Calculations on a shorted capacitor of wurtzite AlN (0001) between Ag(111) electrodes (8 cation planes thick, fcc Ag strained to fit the film, abrupt single-domain model) with LDA on r²SCAN+rVV10 geometries (remark: the same calculation in HSE06 missed its lab check; the electrode is strained by up to 5.3%; an electrode reconstructed) yield an electron barrier (interface that the polarization points away from) of 3.38 eV, an electron barrier (interface that the polarization points toward) of 2.20 eV, a hole barrier (interface that the polarization points away from) of 0.91 eV and a hole barrier (interface that the polarization points toward) of 2.09 eV. Calculations on (001)-oriented polar orthorhombic Hf0.5Zr0.5O2 (space group Pca2_1) between short-circuited titanium-terminated TiN(111) electrodes (8 cation planes thick, ordered alloy, rock-salt TiN strained to fit the film, abrupt single-domain model, polarization counted from cubic fluorite, with 1/2 O removed for each outermost cation at its top interface, polarized away from the top interface) with TASK on r²SCAN+rVV10 geometries (remark: the same calculation in HSE06 missed its lab check; the film became distorted at an interface) yield an electron barrier (interface that the polarization points away from) of 1.27 eV, an electron barrier (interface that the polarization points toward) of 0.64 eV, a hole barrier (interface that the polarization points away from) of 4.04 eV and a hole barrier (interface that the polarization points toward) of 4.67 eV. With LDA on r²SCAN+rVV10 geometries, we obtain for the W/o-HfO2/W stack in short circuit ((001)-oriented Pca2_1 film, (110)-oriented metal) (8 cation planes thick, bcc W strained to fit the film, abrupt single-domain model, polarization counted from cubic fluorite) (remark: the same calculation in HSE06 missed its lab check) an electron barrier (interface that the polarization points away from) of 1.59 eV, an electron barrier (interface that the polarization points toward) of 1.83 eV, a hole barrier (interface that the polarization points away from) of 2.74 eV and a hole barrier (interface that the polarization points toward) of 2.49 eV. With RPBE on r²SCAN+rVV10 geometries, we obtain for a shorted SrRuO3(001)/PbTiO3(001)/SrRuO3(001) MFM stack (tetragonal P4mm ferroelectric, RuO2 electrode termination) (21 cation planes thick, ending in PbO, cubic perovskite SrRuO3 strained to fit the film, abrupt single-domain model) (remark: the same calculation in HSE06 missed its lab check; carriers spilled into the film in r2SCAN+rVV10, so barriers and fields reflect a pinned band edge, not the interface) an electron barrier (interface that the polarization points away from) of 1.13 eV, an electron barrier (interface that the polarization points toward) of -0.15 eV, a hole barrier (interface that the polarization points away from) of 0.61 eV and a hole barrier (interface that the polarization points toward) of 1.89 eV. Calculations on a wurtzite Al0.67Sc0.33N(0001) film sandwiched between Ti-terminated TiN(111) electrodes under short-circuit conditions (8 cation planes thick, ordered alloy with zigzag chains of the rarer cation, at -2% biaxial strain, rock-salt TiN strained to fit the film, abrupt single-domain model) with LDA on r²SCAN+rVV10 geometries (remark: the same calculation in HSE06 missed its lab check; the electrode is strained by up to 7.5%) yield an electron barrier (interface that the polarization points away from) of 0.70 eV, an electron barrier (interface that the polarization points toward) of 1.75 eV, a hole barrier (interface that the polarization points away from) of 2.40 eV and a hole barrier (interface that the polarization points toward) of 1.35 eV. With RPBE on r²SCAN+rVV10 geometries, we obtain for wurtzite GaN(0001) sandwiched between short-circuited Co(0001) electrodes (8 cation planes thick, hcp Co strained to fit the film, abrupt single-domain model) (remark: the same calculation in HSE06 missed its lab check; an electrode reconstructed; in GaN, electron barriers came out too high and hole barriers too low) an electron barrier (interface that the polarization points away from) of 0.60 eV, an electron barrier (interface that the polarization points toward) of 1.07 eV, a hole barrier (interface that the polarization points away from) of 1.40 eV and a hole barrier (interface that the polarization points toward) of 0.93 eV. Calculations on the Ru/o-Hf0.5Zr0.5O2/Ru stack in short circuit ((111)-oriented Pca2_1 film, (0001)-oriented metal) (10 cation planes thick, ordered alloy, hcp Ru strained to fit the film, abrupt single-domain model, polarization counted from cubic fluorite) with PBEsol with a finer k-mesh on r²SCAN+rVV10 geometries (remark: the same calculation in HSE06 missed its lab check) yield an electron barrier (interface that the polarization points away from) of 1.56 eV, an electron barrier (interface that the polarization points toward) of 1.76 eV, a hole barrier (interface that the polarization points away from) of 2.46 eV and a hole barrier (interface that the polarization points toward) of 2.26 eV. Calculations on the Mo/o-HfO2/Mo stack in short circuit ((001)-oriented Pca2_1 film, (110)-oriented metal) (8 cation planes thick, bcc Mo strained to fit the film, abrupt single-domain model, polarization counted from cubic fluorite) with r²SCAN+rVV10 (remark: the same calculation in HSE06 missed its lab check) yield an electron barrier (interface that the polarization points away from) of 2.02 eV, an electron barrier (interface that the polarization points toward) of 2.24 eV, a hole barrier (interface that the polarization points away from) of 2.97 eV and a hole barrier (interface that the polarization points toward) of 2.74 eV. Calculations on a shorted capacitor of tetragonal (P4mm) PbTiO3 (001) between VN(001) electrodes (17 cation planes thick, ending in TiO2, rock-salt VN strained to fit the film, abrupt single-domain model) with RPBE on r²SCAN+rVV10 geometries (remark: the same calculation in HSE06 missed its lab check; the electrode is strained by up to 5.3%; sensitive to the k-mesh; carriers spilled into the film in r2SCAN+rVV10, so barriers and fields reflect a pinned band edge, not the interface) yield an electron barrier (interface that the polarization points away from) of 0.18 eV, an electron barrier (interface that the polarization points toward) of -0.35 eV, a hole barrier (interface that the polarization points away from) of 1.54 eV and a hole barrier (interface that the polarization points toward) of 2.07 eV. Calculations on a shorted capacitor of wurtzite GaN (0001) between WSi2(110) electrodes (8 cation planes thick, tetragonal WSi2 strained to fit the film, abrupt single-domain model) with RPBE on r²SCAN+rVV10 geometries (remark: the same calculation in HSE06 missed its lab check; the electrode is strained by up to 6.1%; an electrode reconstructed; in GaN, electron barriers came out too high and hole barriers too low) yield an electron barrier (interface that the polarization points away from) of 0.34 eV, an electron barrier (interface that the polarization points toward) of 1.20 eV, a hole barrier (interface that the polarization points away from) of 1.66 eV and a hole barrier (interface that the polarization points toward) of 0.80 eV. With r²SCAN+rVV10, we obtain for a shorted capacitor of polar (Pca21) Hf0.5Zr0.5O2 (001) between Mo(110) electrodes (8 cation planes thick, ordered alloy, bcc Mo strained to fit the film, abrupt single-domain model, polarization counted from cubic fluorite, with 1/6 O removed for each outermost cation at its top interface, polarized away from the top interface) (remark: the same calculation in HSE06 missed its lab check) an electron barrier (interface that the polarization points away from) of 1.69 eV, an electron barrier (interface that the polarization points toward) of 1.43 eV, a hole barrier (interface that the polarization points away from) of 2.92 eV and a hole barrier (interface that the polarization points toward) of 3.18 eV. With RPBE on r²SCAN+rVV10 geometries, we obtain for a wurtzite GaN(0001) film sandwiched between C-terminated TiC(111) electrodes under short-circuit conditions (8 cation planes thick, rock-salt TiC strained to fit the film, single domain) (remark: the same calculation in HSE06 missed its lab check; an interface reacted; a band edge is near the Fermi level in r2SCAN+rVV10, so carriers may spill into the film; in GaN, electron barriers came out too high and hole barriers too low) an electron barrier (interface that the polarization points away from) of 0.15 eV, an electron barrier (interface that the polarization points toward) of 1.67 eV, a hole barrier (interface that the polarization points away from) of 1.83 eV and a hole barrier (interface that the polarization points toward) of 0.31 eV.